Computed values

PBEsol gives an Ag atom occupying a vanadium lattice site (Ag_V) in gadolinium vanadate (No. 141) (1 in 6) (remark: doubtful) a net spin magnetisation per cell of 40 μ_B.
PBEsol predicts that Ir substituting for Bi in Ba2AlBiO6 (Fm-3m) (1 in 4) (remark: doubtful: the moment doesn't fit the electron count, so bands are partly filled on this k-mesh) has a net spin magnetisation per cell of 2.517 μ_B and a highest spin moment of any atom of 1.226 μ_B.
r2SCAN gives a neutral Np vacancy in NpB6 (P4/mmm) (28-atom cell) (remark: doubtful: the moment doesn't fit the electron count, so bands are partly filled on this k-mesh) a net spin magnetisation per cell of 4.275 μ_B and a highest spin moment of any atom of 3.867 μ_B.
r2SCAN predicts that a neutral Ti vacancy (V_Ti) (site 1 of 3) in O8SiTi3 (No. 6) (24-atom cell) has a net spin magnetisation per cell of 2 μ_B and a highest spin moment of any atom of 0.822 μ_B.
r2SCAN gives S substituting for O (4-fold site) in Cu2WO5 (C2/m) (1 in 20) (remark: doubtful) a net spin magnetisation per cell of 8 μ_B.
r2SCAN gives an Au atom occupying a Si lattice site (Au_Si) in zinc silicate-V (1 in 4) a net spin magnetisation per cell of 1 μ_B and a highest spin moment of any atom of 0.282 μ_B.
r2SCAN gives a neutral O interstitial in NaFeAlH6 (P312) (72-atom cell) a net spin magnetisation per cell of 2 μ_B.
PBEsol gives a neutral H self-interstitial (H_i) in AlCsF4H4O2 (No. 15) (24-atom cell) a net spin magnetisation per cell of 1 μ_B and a highest spin moment of any atom of 0.707 μ_B.